Simulation summary

amorphous phase of In-Ga-Zn-O with 1:1:4 cation stoichiometry, Zn atom (neighbours O at 1.94, 2.00 and 2.01 Å; H at 1.57 Å; nearest metal Zn at 2.85 Å; 1.57 Å from the defect) at an O vacancy with one H 3.6 Å away (charge -1; as H on metal; the missing O was bonded to 2 In and 2 Zn; the metals nearest to the vacant site are In at 1.8 Å, In at 2.1 Å, Zn at 2.3 Å, Zn at 2.4 Å and In at 3.5 Å) by HSE06 ΔSCF on r2SCAN geometries (remark: not checked against measurements; a learned potential made the glass; it may ionize in a larger cell; metals trap two of the electrons, and in HSE06 such forms are almost never as stable as charge +1; without the cell's charged background, about 0.2 eV higher per unit of positive charge) → core-level Zn 2p binding-energy shift (relative to its element's mean in the defect-free film) 0.01 eV